DFT (r2SCAN) predicts that the (0001) surface of CoPt2 (space group P-3m1) (slab: large) has a r2SCAN-calculated fluorine adsorption energy ΔE_F of 0.94 eV.

DFT (r2SCAN) predicts that a (100)-oriented surface of orthorhombic Sc₃Mn₄Fe₁₄In₄Sn₁₄ (space group Amm2) has a r2SCAN-calculated fluorine adsorption energy ΔE_F of -0.84 eV.

DFT (r2SCAN) predicts that a (001)-oriented surface of monoclinic Ti₄PtAuC₃ (space group P2₁/m) (slab: large) has a r2SCAN-calculated fluorine adsorption energy ΔE_F of 0.32 eV.

DFT (r2SCAN) predicts that a (010)-oriented surface of orthorhombic Ti₂GaGe₂Sb (space group Cmcm) (slab: large) has a r2SCAN-calculated fluorine adsorption energy ΔE_F of -0.37 eV.

DFT (r2SCAN) predicts that a (100)-oriented surface of tetragonal Cu₆TaO₈ (space group I422) has a r2SCAN-calculated fluorine adsorption energy ΔE_F of -0.23 eV.

DFT (r2SCAN) predicts that the (001) surface of VRu3 (space group P21/m) (slab: large) has a r2SCAN-calculated fluorine adsorption energy ΔE_F of -0.47 eV.

DFT (r2SCAN) predicts that Pd2PtCu4 (space group R-3m) (remark: −0.67 eV on another face) has a r2SCAN-calculated fluorine adsorption energy ΔE_F of -0.20 eV.

DFT (r2SCAN) gives a (001)-oriented surface of tetragonal MoPd (space group P4/nmm) (slab: large) a r2SCAN-calculated fluorine adsorption energy ΔE_F of -0.26 eV.

DFT (r2SCAN) gives ZrGe (space group Cmcm) (slab: large) a r2SCAN-calculated fluorine adsorption energy ΔE_F of -1.33 eV.

DFT (r2SCAN) gives monoclinic ScHf₅N₃ (space group C2/m) a r2SCAN-calculated fluorine adsorption energy ΔE_F of -3.02 eV.

DFT (r2SCAN) predicts that a (001)-oriented surface of tetragonal Rh₃Au₂Al₄ (space group I4/mmm) (slab: large) has a r2SCAN-calculated fluorine adsorption energy ΔE_F of 0.72 eV.

DFT (r2SCAN) gives a (110)-oriented surface of cubic FeOs (space group Pm3̄m) (slab: large) a r2SCAN-calculated fluorine adsorption energy ΔE_F of -0.66 eV.

DFT (r2SCAN) predicts that a (0001)-oriented surface of trigonal Ti₃PtAu₂BN₂ (space group P3̄m1) has a r2SCAN-calculated fluorine adsorption energy ΔE_F of 0.76 eV.

DFT (r2SCAN) predicts that the (001) surface of IrPt2Al2 (space group I4/mmm) (slab: large) has a r2SCAN-calculated fluorine adsorption energy ΔE_F of 0.27 eV.

DFT (r2SCAN) predicts that a (001)-oriented surface of tetragonal Fe₆CoAu₂ (space group P4/nmm) has a r2SCAN-calculated fluorine adsorption energy ΔE_F of 0.82 eV.

DFT (r2SCAN) predicts that a (0001)-oriented surface of trigonal Ti₂Au₂BN (space group P3̄m1) has a r2SCAN-calculated fluorine adsorption energy ΔE_F of 0.60 eV.